Simulation summary

With r2SCAN+rVV10 with HSE06 band edges, we obtain for a Se vacancy in ordered Mg0.5Cd0.5Te0.25Se0.75 (C2) (on the 4c site with fractional coordinates (0.25, 0.24, 0.26)) (remark: further charges may be stable) an ε(+2/0) − Ev of 1.23 eV and an Ec − ε(+2/0) of 1.15 eV.

With HSE06, we obtain for F migration by the interstitial mechanism in BN (zinc-blende, charge +1) (remark: r2SCAN's barrier changed by +0.38 eV from the smaller supercell to the larger, so it may not be converged in the cell's size; r2SCAN's value in the smaller cell, where this and the later corrections are taken, differs from the larger cell's by 0.23 eV; this method missed its lab check) a 3D migration barrier of 2.10 eV.

Calculations on the (110) surface of AlMg2AgS4 (I-42m) (terminated by AgAlS2 over S, from the bulk band edges) with HSE06 yield a conduction band minimum below the vacuum level of 3.4 eV.

With r2SCAN+rVV10, we obtain for the (001) surface of LaAsTe (Pnma) (terminated by LaTe over As) a calculated band gap at the surface of 0.22 eV.